Computed values

At the rev-vdW-DF2 level, Rh8Mo (I4/mmm, No. 139) shows an average DOS within approximately ±0.4 eV of the Fermi level of 1.026 states/eV per atom. At the HSE06 level, the neutral point defect v_As in Sc8As3Te4S (R-3m, No. 166) (32-atom cell) shows an average DOS within approximately ±0.4 eV of the Fermi level of 0.402 states/eV per atom.